Simulation summary

KLaSe$_{2}$ (No. 164)
functional: WC
calculated direct gap E$_{g}$,dir: 2.479 eV

IrAgRb$_2$Cl$_6$ (P$\bar{3}$m1)
functional: DFT (PBEsol)
remark: without LO-TO splitting
top zone-centre optical mode: 318 cm-1

MgHg$_{4}$STe$_{4}$ (No. 44)
functional: N12
minimum optical phonon frequency ω$_{min}$ at the Γ point (imaginary modes negative): 13.87 cm-1

V$_{5}$Mo (No. 164)
functional: DFT (PBEsol)
minimum optical phonon frequency ω$_{min}$ at the Γ point (imaginary modes negative): 184.8 cm-1

GaAl5P6 (P-4m2)
functional: hybrid DFT (HSE06)
calculated direct gap E$_{g}$,dir: 2.285 eV

Hf$_{2}$Mo (No. 139)
functional: DFT (PBEsol)
formation energy: 0.0 eV per atom

Al$_{3}$Si (No. 221), fixed Al$_{3}$Ge cell
functional: DFT (PBEsol)
electron-phonon coupling parameter: 1.149
mean free path l$_{e}$ of conduction electrons at 300 K: 6.695 nm

HfRu$_{2}$As$_{2}$ (No. 139)
functional: DFT (PBEsol)
formation energy: -0.3 eV per atom

Ca$_{2}$AuMg (No. 123)
functional: DFT (PBEsol)
average DOS within approximately ±0.2 eV of the Fermi level: 0.795 states/eV per atom
average Fermi velocity: 4.849 10⁵ m/s
VRH shear modulus G: 18.14 GPa
Hill-averaged Young's modulus: 47.03 GPa
elastic constant C$_{11}$: 62.12 GPa
elastic constant C$_{12}$: 17.94 GPa

CrNb$_{2}$CN$_{2}$ (No. 71), under biaxial strain of +1.5% in the (010) plane
functional: PET-OMat-S (machine-learned potential)
volume: 11 Å³/atom

PdIrGe (No. 186)
functional: DFT (r2SCAN)
ρ$_{ab}$ (phonon-limited, 300 K): 8.050 uOhm cm
c-axis resistivity due to electron-phonon scattering at 300 K: 17.48 uOhm cm
electron-phonon coupling parameter: 0.277
mean free path l$_{e}$ of conduction electrons at 300 K: 13.94 nm

monoclinic arsenic triselenide, +2.25% equibiaxial strain in (010), other strain components zero
functional: DFT-LDA
calculated direct gap E$_{g}$,dir: 1.345 eV
experimental value: unstrained As2Se3 (phase not stated): smallest direct gap 2.2 eV (single crystal, optical absorption and photoconduction)

L12 FePt3 (Pm-3m), +3% uniaxial strain along [110]
functional: MACE-MPA-0 (machine-learned potential)
remark: not the ground state
elastic strain energy: 9.486 meV atom⁻¹
applied uniaxial stress (σ > 0 for tension): 6.221 GPa

TiMoGe$_{2}$Si$_{2}$ (No. 38), +2% uniaxial deformation along [001], cell otherwise fixed
functional: CHGNet 0.3.0 (machine-learned potential)
elastic strain energy: 3.098 meV atom⁻¹
applied uniaxial stress (σ > 0 for tension): 2.829 GPa

KCuAgBiCl$_{6}$ (No. 146)
functional: DFT (r2SCAN)
calculated E$_{g}$: 2.5 eV

SnMo3S2Se6 (P3m1)
functional: MS-PBEl
average DOS within approximately ±0.4 eV of the Fermi level: 0.174 states/eV per atom